1. indium oxybromide (InOBr) (space group No. 59), at T = 600 K: r2SCAN+rVV10 median mean free path Λ of thermal energy carriers 5.2 nm, thermal-conductivity-weighted median phonon group velocity 2.2 km/s, median heat-carrier lifetime 2.7 ps
2. ScLuRb2S4 (space group No. 164), at T = 600 K: r2SCAN+rVV10 median mean free path Λ of thermal energy carriers 9.9 nm, thermal-conductivity-weighted median phonon group velocity 2.2 km/s, median heat-carrier lifetime 5.2 ps